La$_2$Co$_2$NiPt [#51], (1+1) SL by PET-OMat-S (machine-learned potential) → E$_f$ -0.37 eV per atom
Mo$_2$NiPt [#25], (1+1) SL by r2SCAN → E$_f$ -0.15 eV per atom